DFT results

Formula, Space group, Theory, Result
OsHfB, "Pnma, no. 62", r2SCAN meta-GGA, magnetic moment 0.00 Bohr magnetons per atom
VCuRb2S4, "Fddd, no. 70", r2SCAN+rVV10, reaction energy for loss of solid sulfur 1.31 eV per S atom; relative mass loss Δm/m_0 for the first S removal step 7.3 %